{"formula": "YNi2Cu3", "sg": "P6/mmm", "xc": "r2SCAN", "states at the Fermi level per eV per atom of its element (Y 4d)": 0.50, "states at the Fermi level per eV per atom of its element (Ni 3d)": 0.30, "states at the Fermi level per eV per atom of its element (Cu 3d)": 0.10}
{"formula": "HfRh2Au", "sg": "P4/mmm", "xc": "r2SCAN", "magnetisation [T]": 0.078, "spin polarisation at Fermi level [%]": -32}
{"formula": "Cd3Mn2Te5", "sg": "I-4m2", "xc": "r2SCAN+rVV10", "electrons per atom (filled shells, Te 5p)": 5.1, "band centre from the valence band top (filled shells, Te 5p) [eV]": -1.95}
{"formula": "CaIrPtSi2", "sg": "I-4m2", "xc": "r2SCAN", "absorption of a small sphere in water (400 to 700 nm) [μm²/μm³]": 20, "absorption of a small sphere in water (700 to 1350 nm) [μm²/μm³]": 5.2}
{"formula": "ordered Ba0.5Sr3.5CoFe3O12", "sg": "Amm2", "xc": "HSE06", "calculated gap of one spin [eV]": 1.24}
{"formula": "CsAgPb2Cl6", "sg": "P1", "xc": "HSE06", "calculated band gap [eV]": 3.71}
{"formula": "Y3Cu2In3", "sg": "P-62m", "xc": "r2SCAN", "states at the Fermi level [per eV per atom]": 0.52}
{"formula": "Ba3Pt2Ga4", "sg": "C2/m", "xc": "r2SCAN", "states at the Fermi level per eV per atom of its element (Ba 5d)": 0.52, "states at the Fermi level per eV per atom of its element (Pt 5d)": 0.25, "states at the Fermi level per eV per atom of its element (Ga 4s)": 0.054, "states at the Fermi level per eV per atom of its element (Ga 4p)": 0.59}